Calculated properties

| Compound | Space group | Method | Remark | Result | experimental value |
|---|---|---|---|---|---|
| amorphous SiO$_{2}$–Pt$_{3}$Hf interface | - | r2SCAN | a learned potential made the glass | effective work function 4.68 eV; work function of the metal surface exposed by separating the interface 4.78 eV; unrelaxed interfacial separation energy per unit area 0.748 J/m2 | - |
| Mo-doped Al at 500 K | - | r2SCAN | - | solute-induced volume change ΔV per solute atom -2.62 Å³ | - |
| P4/mmm TiAl (101)/P2$_{1}$/m PbTi$_{3}$O$_{7}$ (001) | - | r²SCAN+rVV10 | this method failed a lab check: work of separation | work of interfacial separation 1.98 J/m2 | - |
| junction between InAs and In$_{0.5625}$Ga$_{0.4375}$As$_{0.5625}$Sb$_{0.4375}$, (110) orientation, at the in-plane lattice constant of InAs | - | HSE06+SOC | - | conduction band discontinuity ΔE$_{c}$ (positive if higher in the second layer) 0.305 eV; valence band discontinuity ΔE$_{v}$ (positive if higher in the first layer) -0.339 eV; calculated band gap E$_{g}$ of the first layer 0.300 eV; calculated band gap E$_{g}$ of the second layer 0.265 eV | - |
| P4$_{2}$/nmc HfO$_{2}$ (100)/Imma Zn$_{2}$SnO$_{4}$ (010) [spinel (110)], lattice match 3 | - | r²SCAN+rVV10 | - | work of interfacial separation 2.73 J/m2; d$_{min}$ (film–substrate) 2.01 Å; interface dipole Δ -1.33 eV | - |
| Fm$\bar{3}$m LaH$_{2}$ (111)/C2/m Al$_{2}$O$_{3}$ (100) | - | r²SCAN+rVV10 | - | d$_{min}$ (film–substrate) 1.73 Å; interface dipole Δ 0.00379 eV | - |
| Aea2 Si$_{2}$CN$_{4}$ (100)/F$\bar{4}$3m NdPdBi (110) | - | r²SCAN+rVV10 | - | work of interfacial separation 1.45 J/m2; d$_{min}$ (film–substrate) 2.16 Å; interface dipole Δ 1.39 eV | - |
| GaN/In0.25Al0.125Ga0.625N on GaN(10−10) | - | HSE06+SOC | this method failed a lab check: barrier for holes | valence band discontinuity ΔE$_{v}$ (positive if higher in the first layer) -0.203 eV | - |
| junction between CdSTe (Te content 25%) and In$_{0.375}$Al$_{0.3125}$Ga$_{0.3125}$As, (110) orientation, at the in-plane lattice constant of InP | - | HSE06+SOC | this method failed a lab check: barrier for electrons | conduction band discontinuity ΔE$_{c}$ (positive if higher in the second layer) 0.251 eV | - |
| Fm$\bar{3}$m SrO (100)/Pna2$_{1}$ MgSiN$_{2}$ (010) stack | - | r²SCAN+rVV10 with HSE06 band edges | - | valence band discontinuity ΔE$_{v}$ (positive if higher in the film) -2.53 eV; conduction band discontinuity ΔE$_{c}$ (positive if higher in the film) -3.34 eV | - |
| R$\bar{3}$ CaPtF$_{6}$ (01$\bar{1}$2)/P$\bar{4}$m2 InGaP$_{2}$ (100) [zincblende (110)] stack | - | r²SCAN+rVV10 with HSE06 band edges | - | valence band discontinuity ΔE$_{v}$ (positive if higher in the film) -3.75 eV; conduction band discontinuity ΔE$_{c}$ (positive if higher in the film) -0.882 eV | - |
| F-43m ZnS(110) on Fddd Sc2Se3(001) | - | r²SCAN+rVV10 | - | work of interfacial separation 1.07 J/m2; d$_{min}$ (film–substrate) 2.44 Å; interface dipole Δ 0.392 eV | - |
| P6$_{4}$22 TaSi$_{2}$ (0001)/Fm$\bar{3}$m Ag (100), lattice match 4 | - | r²SCAN+rVV10 | - | work of interfacial separation 2.28 J/m2; d$_{min}$ (film–substrate) 2.52 Å; Φ(film) − Φ(substrate) 0.0236 eV | - |
| two-layer HfZrS$_{6}$ slab | - | r²SCAN+rVV10 | this method failed a lab check: work of separation | interlayer separation energy 0.325 J/m2 | - |
| hexagonal Ge$_{3}$Zr$_{5}$ | P6$_{3}$/mcm | r2SCAN | - | density ρ 7.04 g/cm3; signed distance to the hull of all other phases (positive above) -13 meV atom⁻¹; cohesive energy per atom 5.88 eV per atom; DOS at the Fermi level 0.42 per eV per atom | density 7.29 g/cm³ (Mn5Si3 type, x-ray density) |
| Ag (111) bonded to Nb$_{2}$O$_{5}$ (110) | - | r²SCAN+rVV10 with HSE06 band edges | - | n-type Schottky barrier 1.24 eV | - |